Calculated properties

We ran hybrid DFT (HSE06) on the ZnTaO₃ (010) surface in P1̄ (Ta-terminated, with half a plane of O and Zn beneath, from the bulk band edges) and found that its electron affinity is 4.36 eV. When Tl₂NiI₄Br₂ in C2/m is calculated with r²SCAN+U+rVV10, the sizes of spin moments (with spin-orbit coupling, Ni) is 1.53 μB. When the YAl₇N₈ (001) surface in Cm (YAlN₂-terminated, with Al₂N₂ beneath, from the bulk band edges) is calculated with DFT (r2SCAN), the ionization energy is 3.40 eV. We ran r²SCAN with HSE06 band edges on interstitial N in Ba₂VN₃ in Cmce (remark: further charges may be stable) and found that its transition level above valence band (0/-1) is 1.73 eV and its transition level below conduction band (0/-1) is 0.67 eV.